formula & symmetry & case & functional & on-site force constant of B along the softest direction [eV/Å²] & on-site IFC of B (intermediate axis) [eV/Å²] & on-site force constant of B along the stiffest direction [eV/Å²] \\
\hline
bixbyite indium oxide & Ia3̄ & B_In, C2 In site, +3 charge, spin-polarized with 1 unpaired electron(s), off-site B & r²SCAN & 19.3 & 22.7 & 32.8 \\